Computed values

* K2Sb2SeS3 (P1): HSE06 theoretical lowest direct bandgap 2.14 eV, theoretical band gap in the presence of spin-orbit coupling 2.00 eV, theoretical lowest direct bandgap including spin-orbit interaction 2.03 eV
* BaLa₂S₄ (I-42d): r2SCAN+rVV10 theoretical lowest direct bandgap 2.49 eV
* CaCs₃Np₃S₈ (R-3m): HSE06 theoretical lowest direct bandgap 0.88 eV
* K₂LiO₄Re (I-4): HSE06 theoretical lowest direct bandgap 3.06 eV, theoretical band gap in the presence of spin-orbit coupling 2.86 eV, theoretical lowest direct bandgap including spin-orbit interaction 2.94 eV